DFT results

Formula & Symmetry & Case & Functional & Isotropic ¹³C hyperfine coupling constant [MHz] & ¹³C anisotropic hyperfine parameter b (A∥ = a + 2b) [MHz] & Voronoi atomic spin population ρ [electrons] \\
\hline
C & Fd-3m & B on C's site next to N on C's site, charge -1, spin 1/2, about Cs symmetry, nucleus: C with 4 C at 1.53 to 1.55 Å, 2.36 Å from the atom with the most spin, mean of 2 alike & DD-PBE0 on HSE06 geometries & 36.4 & 2.56 & 0.027 \\